First-principles data

According to r²SCAN with independent particles and HSE06's gap, at 257 nm, LaPO4 (lanthanum(III) phosphate) (space group I4_1/amd, tetragonal) (gap: HSE06, wavelength: 257, thickness: 500) has a refractive index n at 257 nm (below the direct band gap) of 1.81 and a refractive-index anisotropy Δn at 257 nm (when below the direct energy gap) of 0.090.